DFT results

| crystal | space group | case | method | remark | result |
|---|---|---|---|---|---|
| fragmentation of surface-bound Rh(cyclo[C(CH2)CHCHCHCH])(chd) into Rh(chd) and cyclo[C(CH2)CHCHCHCH] adsorbates on rhodium (111) | - | chd: 1,3-cyclohexadiene | harmonic transition-state theory on rev-vdW-DF2 | this method missed its lab check on barriers; an adsorbate's ring lies on the surface, and has nearly left its metal; no saddle, as the path falls straight to the products | log10 k_fwd (s⁻¹) at 200 °C 10.7; log10 k_fwd (s⁻¹) at 300 °C 11.1; log10 k_fwd (s⁻¹) at 400 °C 11.3 |
| aqueous conversion of [Mo(C6H6O7)(OH)2(H2O)] (distorted octahedral, triplet, ligand bound by 1 alcohol OH and 2 carboxyl O, protonated at carboxyl O and coordinated alcohol O) to [MoO(C6H6O7)(H2O)3] (octahedral, singlet, ligand bound by 1 alcohol O and 1 carboxyl O, protonated at carboxyl O ×2) | - | balanced by liquid water; ligand, in any protonation state: citrate | PBE0-D3(BJ)/SMD//B3LYP-D4 with no outer waters | not checked against measurements | change in standard Gibbs free energy at 25 °C 18.6 kJ/mol |
| Mo2N | I41/amd | added Al atom, having taken the site of one N, which it pushed off | DFT (r2SCAN) | - | q_Bader(Al) 1.35 e; Al site moment, m(Al) 0 μB; trace of the relaxation volume tensor 18.3 Å3; minimum Al-Mo distance 2.28 Å; minimum Al-N distance 2.64 Å |
| rutile germanium dioxide | P42/mnm | Zn-on-Ge substitution (ZnGe), charge -1, spin 1/2, about D2h symmetry, nucleus: Ge with 6 O at 1.87 to 1.91 Å, 5.32 Å from the atom with the most spin, mean of 4 alike | PBEsol on HSE06 geometries | not a gapped ground state in this method | nuclear quadrupole coupling constant C_Q of ⁷³Ge 16.2 MHz; atomic spin population (Voronoi partitioning) 0.000 electrons |
| HfZrO4 (HZO) | Pc | Rh-on-Hf substitution (RhHf), polar orthorhombic phase, Hf and Zr in alternate (001) planes, charge +1, spin 1, about C1 symmetry, nucleus: Zr with 7 O at 2.06 to 2.28 Å, 3.64 Å from the atom with the most spin | PBEsol on HSE06 geometries | not checked against measurements; the sign means little, as η is near 1 | C_Q(⁹¹Zr) 16.0 MHz |
| amorphous InGaZnO4 slab bearing 6.9 OH per square nanometer of surface | - | band of the torsion of OH bonded to Ga (one mode per cell) at the reacting site before the step O-H* + SiH3(NiPr2) → O-SiH3* + HNiPr2, lateral cell size 1.2 nm² | DFT (PBEsol) | such values missed their lab check in r2SCAN+rVV10; one small patch, and a learned potential made the glass | harmonic frequency 580 cm^-1 |
| bare (0001) surface of α-Al2O3 | - | C atom (in C6H16NSi; bonded to H, 2 C and N; one of 2 alike) of reacted SiH3(NiPr2) (split into C6H16NSi (on Al and O) and H (on Al)), adsorbate coverage of 0.73 per nm² | PBEsol ΔSCF on r²SCAN+rVV10 geometries | not checked against measurements; other products may be lower | core-level C 1s binding-energy shift (relative to C bonded to H, N and 2 C in gaseous SiH3(NiPr2)) -0.07 eV |
| monoclinic gallium oxide | - | In-S pair (InGa–SO), charge +1, spin 1/2, on the O site with 3 Ga at a mean 1.91 Å and the Ga site with 6 O at a mean 2.00 Å, about C1 symmetry, nucleus: In with 5 O at 2.06 to 2.18 Å and 1 S at 2.53 Å, part of the defect, 2.53 Å from the atom with the most spin | hybrid DFT (HSE06) | this charge is never the stable one; the isotropic part lacks core polarization | ¹¹⁵In isotropic hyperfine constant 65.9 MHz; axial hyperfine parameter b for indium-115 (with A∥ = a + 2b) 23.0 MHz |